Simulation summary

1. SnSiO4 (space group No. 65): DFT-LDA volume 9.7 Å³/atom
2. Cd2SSe (space group No. 156), P3m1 order with 50% unlike pairs: Stillinger-Weber (force field) total energy with respect to the P3m1 configuration with 33% unlike-atom pairs 0.002 meV per atom
3. Sc3NbN4 (space group No. 221): r2SCAN meta-GGA lowest zone-center optical phonon frequency (negative if imaginary) 223.8 cm⁻¹
4. Cd2Mn3O8 (space group No. 12), +3% biaxial strain in the (010) plane: DFT-LDA net spin moment 0.69 μ_B/atom
5. Hf2Fe3Si (space group No. 194): DFT (PBE) max. atomic spin moment ms 1.620 Bohr magnetons
6. SnSi3 (space group Pm): HSE06 hybrid DFT computed min. direct gap 0.732 eV
7. Fe3Pt2Pd3Ni4 (space group P2/m): PW91 net spin moment 1.14 μ_B/atom
8. Li2Pd2PtSN8 (space group No. 12), +1.5% shear strain between [010] and [001]: r2SCAN meta-GGA near-Fermi-level density of states (DOS, window half-width ≈ 0.4 eV) 0.545 states/eV per atom
9. SiMo4Ge7 (space group No. 6): r2SCAN meta-GGA ΔEf -0.17 eV/atom
10. TiTaNbCo9 (space group No. 99), +1.5% biaxial strain in the (110) plane: PW91 near-Fermi-level density of states (DOS, window half-width ≈ 0.4 eV) 1.133 states/eV per atom
11. Pd2SiGe (space group No. 4), -3% uniaxial strain along [010]: r2SCAN meta-GGA (remark: doubtful: it relaxed to a cell whose proportions differ from the given one's by over 8%) volume 16.1 Å³/atom
12. cubic perovskite barium titanium oxide: GW (G0W0@LDA) computed Eg 3.14 eV [expt.: band gap 3.41 eV (thermal gap from high-temperature equilibrium conductivity (above 600 C), conductivity minimum vs PO2)]
13. Hg3S2Se (space group No. 156), at 6 GPa: Stillinger-Weber (force field) (remark: without LO-TO splitting) top zone-centre optical mode 371 cm⁻¹
14. MgCdIn4Se8 (space group F-43m): PET-OMAD-S (machine-learned potential) volume 26.0 Å³/atom
15. NaCl-type rubidium bromide: DFT (PBE) computed min. direct gap 4.185 eV [expt.: band gap 7.7 eV (single crystal)]
16. BaCaNb2O6 (space group No. 123), +2.25% uniaxial strain along [100]: AM05 near-Fermi-level density of states (DOS, window half-width ≈ 0.2 eV) 0.240 states/eV per atom